Simulation summary

compound	space group	system	functional	remark	result	experimental value
zinc-blende indium phosphide	F-43m	(110) surface, d_slab = 8.3 Å	DFT-LDA	-	calculated minimum direct energy gap 1.163 eV	bulk InP (zincblende, F-43m): band gap = 1.34 eV (300 K, direct)
sodium auride (NaAu)	Pm-3m	-	PET-OMat-S (machine-learned potential)	-	atomic volume 22.0 Å³ per atom	-
Si3Sr5	I4/mcm	neutral vacancy on the Si sublattice (9-fold site), 32-atom supercell, Si-rich conditions	LAK	doubtful: it includes the strain energy of another functional's geometry	formation enthalpy 1.60 eV	-
Al2LaO6Y	R32	neutral vacancy on the Al sublattice, supercell size: 40 atoms, reference: pure elements	SevenNet-l3i5+D3(BJ) (machine-learned potential)	-	formation enthalpy 11.62 eV	-
marcasite-type sodium superoxide	-	(010) surface, d_slab = 5.6 Å	DFT (PBEsol)	-	mean NN distance 1.672 Å; film thickness t from the outermost nuclear positions 3.767 Å; minimum distance between any two atoms 1.338 Å	-
Zn2La	Fd-3m	Al substituting for Zn, 25% Al	r2SCAN+rVV10	-	electronic density of states near the Fermi level (within about 0.4 eV) 0.542 states/eV per atom	-
Hg2Te3Zn	P1	neutral vacancy on the Zn sublattice (site 2 of 2), supercell size: 24 atoms, reference: pure elements	DFT (r2SCAN)	-	formation enthalpy 2.11 eV	-
ordered W0.5Mo0.5Se2	Pmmn	atomically thin sheet, layer count 1	MACE-MPA-0+D3(BJ) (machine-learned potential)	-	cleavage energy 0.48 J/m²	-
lanthanum copper oxysulfide (LaCuOS)	P4/nmm	neutral vacancy on the La sublattice, supercell size: 32 atoms, reference: pure elements	PET-OMat-S (machine-learned potential)	-	formation enthalpy 8.83 eV	-
CoNiAs2	Pnnm	-	PET-OMat-S (machine-learned potential)	-	atomic volume 14.0 Å³ per atom	-
AlGaInN3	Cm	(010) surface, d_slab = 14.7 Å	r2SCAN+rVV10	-	IP 5.43 eV	-
BNi6Si2	P-62m	-	DFT (PBEsol)	-	mass density 7.761 g/cm³; mean NN distance 2.212 Å; a-axis length 6.085 Å; c 2.797 Å; mean bond length at the Ni site for 2-fold coordination 2.196 Å	a = 6.105, c = 2.875 Å (Fe2P type (C22))
B20 GeRu	-	-	DFT (PBE)	-	calculated energy gap between occupied and unoccupied states 0.153 eV	-
CCrMoN	P3m1	(11-20) surface, d_slab = 7.0 Å	DFT (PBE)	doubtful	electronic density of states near the Fermi level (within about 0.2 eV) 0.560 states/eV per atom	-
GaIn2NAs2	I-4m2	(100) surface, 6.0 Å film	PBE+D3(BJ)	doubtful: it includes the strain energy of another functional's geometry	surface energy 0.85 J/m²	-
Sn2CGe	P-4m2	P substituting for Ge, 1 in 8	DFT (PBE)	doubtful	substitution energy -0.50 eV	-